Computed values

We ran r2SCAN+U on LiMn2F6 (C2) and found that its magnetisation μ_0M is 0.97 T.
We ran DFT (r2SCAN) on orthorhombic dicobalt carbide (#58) and found that its magnetic moment per atom is 0.00 μB per atom.
When LaPtAl11 (C2/m) is calculated with DFT (r2SCAN), the width of the photon-energy range with hyperbolic dispersion is 0.00 eV and the average imaginary part of the interband relative permittivity (800–2500 nm) is 85.
We ran r2SCAN+rVV10 on monoclinic PuBi2Rb3S6 (#12) and found that its energy above hull (E_hull) is 0.0 meV per atom, its E_coh per atom is 3.76 eV/atom, its calculated density is 5.41 g/cm3 and its formation energy with SOC is -1.212 eV/atom.